DFT results

We ran optB86b-vdW on r2SCAN geometries on Zr diffusion via vacancies in N1 V1 (P-6m2) (on V's site, paired with a vacancy of V) (remark: the same calculation in r2SCAN missed its lab check; a structure wasn't relaxed in its final electronic state) and found that its activation energy for diffusion with a frozen-in vacancy concentration is 1.92 eV. We ran DFT-r2SCAN on Au diffusion via vacancies in C1 Nb1 (Fm-3m) (on Nb's site, paired with a vacancy of Nb) (remark: this method missed its lab check; an upper bound) and found that its activation energy for diffusion with a frozen-in vacancy concentration is 2.28 eV.